Within rev-vdW-DF2, Pt(111) with subsurface interstitial N (energetically most favourable site 2.15–4.3 Å into the slab, at 2.1 N atoms per square nanometre) is found to have a lowest of the three N normal-mode frequencies in a rigid host of 648 cm^-1, a N local vibrational mode (LVM) frequency, middle of three, host frozen of 650 cm^-1 and a highest of the three vibrational frequencies of N (host atoms fixed) of 661 cm^-1.

Within rev-vdW-DF2, an interstitial N atom beneath the θ-CuAl<sub>2</sub>(001) surface with Al termination (most favorable subsurface site in the 2.15–4.3 Å depth range for the most weakly adsorbed atom at a coverage of 9.6 N atoms per nm² (7 per supercell), the rest left on the surface) (remark: the layer reconstructs the surface, and other reconstructions may be lower; a whole plane shifted sideways, so it may depend on the slab's size; metastable, as a structure with another adatom moved lies lower) is found to have a lowest of the three N normal-mode frequencies in a rigid host of 489 cm^-1, a N local vibrational mode (LVM) frequency, middle of three, host frozen of 572 cm^-1 and a highest of the three vibrational frequencies of N (host atoms fixed) of 586 cm^-1.

Within rev-vdW-DF2, Mo(110) with subsurface interstitial N (energetically most favourable site 2.15–4.3 Å into the slab, at 1.8 N atoms per square nanometre) is found to have a lowest of the three N normal-mode frequencies in a rigid host of 404 cm^-1, a N local vibrational mode (LVM) frequency, middle of three, host frozen of 418 cm^-1 and a highest of the three vibrational frequencies of N (host atoms fixed) of 794 cm^-1.

subsurface interstitial N under the Si-terminated hexagonal MoSi2(10-11) surface (energetically most favourable site 2.15–4.3 Å into the slab, at 1.4 N atoms per square nanometre) was studied in rev-vdW-DF2, where its lowest of the three N normal-mode frequencies in a rigid host equals 425 cm^-1, its N local vibrational mode (LVM) frequency, middle of three, host frozen equals 633 cm^-1 and its highest of the three vibrational frequencies of N (host atoms fixed) equals 774 cm^-1.

Within rev-vdW-DF2, Ir(111) with subsurface interstitial N (areal nitrogen concentration 1.7 nm⁻², lowest-energy configuration with the atom in the first 2.15 Å below the surface) is found to have a lowest of the three N normal-mode frequencies in a rigid host of 630 cm^-1, a N local vibrational mode (LVM) frequency, middle of three, host frozen of 640 cm^-1 and a highest of the three vibrational frequencies of N (host atoms fixed) of 654 cm^-1.

Within rev-vdW-DF2, the TS for inward diffusion of N at Ru(0001) (N coverage 10.5 nm⁻² (6 per cell), least strongly bound atom between its lowest-energy surface and subsurface (depth ≤ 2.15 Å) sites, others stay on the surface) is found to have a lower frequency of the two N modes orthogonal to the reaction coordinate in a rigid host of 602 cm^-1 and a higher frequency of the two N modes orthogonal to the reaction coordinate in a rigid host of 785 cm^-1.